First-principles data

compound & symmetry & system & method & remark & result & measured \\
\hline
TiVO₄ & Cmmm, No. 65 & (100) biaxial strain, ε = -0.8% & PBE+U & - & density of states within about 0.2 eV of the Fermi energy 0.377 states/eV per atom; spin polarization around the Fermi energy 100 %; maximum local spin moment 1.062 Bohr magnetons & - \\
LiAg2H6 & P321 & - & r²SCAN & - & density of states within about 0.2 eV of the Fermi energy 0.112 states/eV per atom & - \\
B1 ZrC & - & - & SCAN & - & density of states within about 0.2 eV of the Fermi energy 0.134 states/eV per atom; Hill-averaged shear modulus GH 171.7 GPa; Young's modulus (Voigt–Reuss–Hill average) 413.0 GPa; C11 479.2 GPa; C12 107.8 GPa; C44 162.9 GPa & shear modulus = 178 GPa (B1, 300 K), Young's modulus = 400 GPa (298 K), C11 = 472 GPa (cubic, single crystal, 298 K), C12 = 98.7 GPa (cubic, single crystal, 298 K), C44 = 159.3 GPa (rock salt, single crystal) \\
ordered HfSe₀.₅Te₁.₅ & Pm, No. 6 & - & r2SCAN+rVV10 & doubtful & density of states within about 0.2 eV of the Fermi energy 0.074 states/eV per atom & - \\
MgSnAs₂ & R3m, No. 160 & - & r²SCAN & doubtful & density of states within about 0.2 eV of the Fermi energy 0.033 states/eV per atom & - \\
ordered Sn₀.₅Ge₂.₅C & P3m1, No. 156 & - & GFN1-xTB (tight binding) & - & density of states within about 0.2 eV of the Fermi energy 0.224 states/eV per atom & - \\
ErAuAl & F-43m, No. 216 & - & GGA-PBE & - & density of states within about 0.2 eV of the Fermi energy 2.365 states/eV per atom; mean Fermi speed 1.417 10⁵ m/s; spin polarization around the Fermi energy -43.10 %; maximum local spin moment 2.552 Bohr magnetons & - \\
SnGe & I-4m2 & - & LDA & - & density of states within about 0.2 eV of the Fermi energy 0.412 states/eV per atom; mean Fermi speed 12.97 10⁵ m/s & - \\
TaMo & Cmmm, No. 65 & (001) biaxial strain, ε = +0.8% & r²SCAN & - & density of states within about 0.2 eV of the Fermi energy 0.713 states/eV per atom; mean Fermi speed 6.617 10⁵ m/s & - \\
Co₃AlB & Pm-3m, No. 221 & - & LDA & doubtful & density of states within about 0.2 eV of the Fermi energy 0.899 states/eV per atom & - \\
AlCu & R-3m & - & LDA & - & density of states within about 0.2 eV of the Fermi energy 0.308 states/eV per atom; mean Fermi speed 9.695 10⁵ m/s & - \\
Sr₂ZrNbO₆ & P4/mmm, No. 123 & - & r²SCAN & - & density of states within about 0.2 eV of the Fermi energy 0.234 states/eV per atom & - \\
ZrTiN2 & P4/mmm & - & RPBE & - & density of states within about 0.2 eV of the Fermi energy 0.436 states/eV per atom; mean Fermi speed 7.065 10⁵ m/s & - \\
HfPbCSn & P3m1, No. 156 & - & GGA-PBE & - & density of states within about 0.2 eV of the Fermi energy 0.583 states/eV per atom & - \\
PbSe & P6₃/mmc, No. 194 & - & rVV10 & - & density of states within about 0.2 eV of the Fermi energy 0.031 states/eV per atom; energy relative to the rock-salt phase 55.81 meV/atom & - \\
GeSi₄C & P3m1, No. 156 & (0001) biaxial strain, ε = +1% & GFN1-xTB (tight binding) & - & density of states within about 0.2 eV of the Fermi energy 0.038 states/eV per atom; ΔE vs. the undeformed cell 1.723 meV/atom; average in-plane stress (σxx + σyy)/2 (tensile > 0) 1.604 GPa & - \\
CuTe & Fm-3m, No. 225 & - & AM05 & - & density of states within about 0.2 eV of the Fermi energy 0.490 states/eV per atom; mean Fermi speed 9.576 10⁵ m/s & - \\
ordered NiSi₀.₂₅Ge₀.₇₅ & Pm, No. 6 & (001) biaxial strain, ε = +2% & TPSS & - & density of states within about 0.2 eV of the Fermi energy 0.284 states/eV per atom & - \\
ZrTaTe₄ & P-3m1, No. 164 & ε = +1.5% along [11-20], all other strain components zero & GGA-PBE & - & density of states within about 0.2 eV of the Fermi energy 0.557 states/eV per atom & - \\
NbP & Fm-3m & - & LDA & - & density of states within about 0.2 eV of the Fermi energy 0.702 states/eV per atom; mean Fermi speed 6.928 10⁵ m/s & - \\
SrAu₂ & P6/mmm, No. 191 & (0001) biaxial strain, ε = -1.5% & PBE+D3(BJ) & - & density of states within about 0.2 eV of the Fermi energy 0.329 states/eV per atom; mean Fermi speed 7.990 10⁵ m/s; ΔE vs. the undeformed cell 6.315 meV/atom; average in-plane stress (σxx + σyy)/2 (tensile > 0) -2.607 GPa & - \\
C15 Laves phase BaPd2 & Fd-3m & +0.8% biaxial strain in the (001) plane & RPBE & doubtful & density of states within about 0.2 eV of the Fermi energy 0.253 states/eV per atom & - \\
TiW & Pm-3m, No. 221 & (001) biaxial strain, ε = -1% & revPBE & - & density of states within about 0.2 eV of the Fermi energy 1.605 states/eV per atom; mean Fermi speed 4.575 10⁵ m/s & - \\
HfZrNb₂N₄ & Pmm2, No. 25 & (001) biaxial strain, ε = +2% & LDA & - & density of states within about 0.2 eV of the Fermi energy 0.436 states/eV per atom & - \\